Simulation summary

compound, system, theory, remark, subsurface segregation energy from the ninth to the third atomic plane (negative if favourable) [eV], segregation energy from the ninth to the fifth atomic layer (negative if favourable) [eV], seventh-layer segregation energy relative to the ninth atomic layer (negative if favorable) [eV]
bare (001) face of GaAs with the β-type centered (4×4) reconstruction, "neutral B atom on Ga's site, 1.28 nm² surface cell", rev-vdW-DF2//r2SCAN+rVV10, r2SCAN+rVV10 missed its lab check, -0.70, -0.07, -0.06